Calculated properties

compound, case, method, remark, "core-level B 1s binding energy (from the vacuum level of the adsorbate-free surface, calibrated to one measured line) [eV]"
Si(100)-(2×1):H with H–Si–Si–H dimers, "B atom (in B2H5; bonded to 3 H and B, and to Si of the surface) of the adsorbed product of the step Si-H* + B2H6 → Si-B2H5* + H2, coverage 0.85 per nm²", HSE06 ΔSCF on r2SCAN+rVV10 geometries, "its lab check passed, but had no case like this; the product may have lower forms; less sure, as electrons probably drifted into a level that the hole pulls down", 194.51
(101)-oriented α-cristobalite SiO2 with a single-silanol surface concentration of 4.9 × 10¹⁴ cm⁻², "B atom (in BCl3HHfO2; bonded to 2 O, and to O of the surface) of the adsorbed product of the step B-O-H* + HfCl4 → B-O-HfCl3* + HCl (earlier: BCl3 binds at O-H and loses Cl as HCl, then H2O replaces the grafted group's Cl with OH, releasing HCl (twice)), coverage 0.61 per nm²", PBEsol ΔSCF on r2SCAN+rVV10 geometries, "its lab check passed, but had no case like this; the product may have lower forms", 198.76
"hydroxylated α-Al2O3(0001), with 15.3 bridging OH per nm²", "B atom (in B2H5; bonded to 4 H and B) of the adsorbed product of the step O-H* + B2H6 → O-B2H5* + H2, coverage 0.73 per nm²", PBEsol ΔSCF on r2SCAN+rVV10 geometries, "its lab check passed, but had no case like this; the product may have lower forms", 194.13
bare monoclinic-phase HfO2 (-111) substrate, "B atom (in B2H6; bonded to 4 H, and to Hf of the surface) of reacted B2H6 (rearranged), coverage 0.76 per nm²", HSE06 ΔSCF on r2SCAN+rVV10 geometries, "its lab check passed, but had no case like this; other products may be lower", 193.47